{"compound": "loss of neutral SiH3 from gas-phase Ga(SiH3)⁻ to give Ga⁻", "method": "ωB97M-V//ωB97X-D3(BJ)", "remark": "not checked against measurements; an atom's spin-orbit lowering may be too small", "dissociation energy at 0 K [eV]": 2.67}
{"compound": "the gas-phase dissociation NiClBr⁻ → NiBr + Cl⁻", "method": "ωB97M-V//ωB97X-D3(BJ)", "remark": "not checked against measurements", "dissociation energy at 0 K [eV]": 3.12}
{"compound": "TaO⁺ formation from gaseous TaOBr⁺ by neutral loss of Br", "method": "ωB97M-V//ωB97X-D3(BJ)", "remark": "not checked against measurements", "dissociation energy at 0 K [eV]": 3.75}
{"compound": "gas-phase dissociation Co(iPr-amd)⁺ → Co⁺ + iPr-amd", "system": "iPr-amd: N,N'-diisopropylacetamidinato", "method": "ωB97M-V//ωB97X-D3(BJ)", "remark": "not checked against measurements", "dissociation energy at 0 K [eV]": 4.67}
{"compound": "dissociation of Ge(OH)3⁺ into Ge(OH)2⁺ and OH in the gas phase", "method": "ωB97M-V//ωB97X-D3(BJ)", "remark": "not checked against measurements", "dissociation energy at 0 K [eV]": 4.02}
{"compound": "the gas-phase dissociation AlH2Me⁻ → AlHMe + H⁻", "method": "ωB97M-V//ωB97X-D3(BJ)", "remark": "not checked against measurements", "dissociation energy at 0 K [eV]": 2.96}
{"compound": "the gas-phase dissociation SnH3(SMe)⁺ → SnH2(SMe) + H⁺", "method": "ωB97M-V//ωB97X-D3(BJ)", "remark": "not checked against measurements", "dissociation energy at 0 K [eV]": 7.98}
{"compound": "gas-phase reaction GeCl4⁻ → GeCl3⁻ + Cl", "method": "ωB97M-V//ωB97X-D3(BJ)", "remark": "not checked against measurements", "dissociation energy at 0 K [eV]": 1.82}
{"compound": "gas-phase dissociation ZrCl2(NEtMe)⁺ (rearranged) → ZrCl2⁺ + NEtMe", "method": "ωB97M-V//ωB97X-D3(BJ)", "remark": "not checked against measurements", "dissociation energy at 0 K [eV]": 4.69}
{"compound": "gas-phase dissociation Hf(OEt)2⁻ → Hf(OEt) + OEt⁻", "method": "ωB97M-V//ωB97X-D3(BJ)", "remark": "not checked against measurements", "dissociation energy at 0 K [eV]": 3.65}
{"compound": "the gas-phase dissociation CuCl(C2Me2)⁺ → CuCl⁺ + MeC≡CMe", "system": "C2Me2: 2-butyne", "method": "ωB97M-V//ωB97X-D3(BJ)", "remark": "not checked against measurements; the double hybrid and the other functionals disagree", "dissociation energy at 0 K [eV]": 2.84}
{"compound": "the gas-phase dissociation ZrF4(OH2)⁺ (in loosely held pieces) → ZrF4⁺ + H2O", "method": "ωB97M-V//ωB97X-D3(BJ)", "remark": "not checked against measurements; DFT may falsely share the charge between the ion's pieces", "dissociation energy at 0 K [eV]": 2.70}
{"compound": "the gas-phase dissociation Hf(OEt)4⁺ → Hf(OEt)3⁺ + OEt", "method": "ωB97M-V//ωB97X-D3(BJ)", "remark": "not checked against measurements; a structure keeps a stray imaginary mode", "dissociation energy at 0 K [eV]": 2.04}
{"compound": "Br⁻ formation from gas-phase RuOBr2⁻ by neutral loss of RuOBr", "method": "ωB97M-V//ωB97X-D3(BJ)", "remark": "not checked against measurements; a ground state's spin is unsure", "dissociation energy at 0 K [eV]": 2.81}
{"compound": "the gas-phase dissociation BH2(OH)⁺ → BH(OH)⁺ + H", "method": "ωB97M-V//ωB97X-D3(BJ)", "remark": "not checked against measurements", "dissociation energy at 0 K [eV]": 0.34}
{"compound": "fragmentation of gas-phase Ni(CO)2(N2)⁺ to CO⁺ and neutral Ni(CO)(N2)", "method": "ωB97M-V//ωB97X-D3(BJ)", "remark": "not checked against measurements; far from the other functionals; the double hybrid and the other functionals disagree", "dissociation energy at 0 K [eV]": 8.17}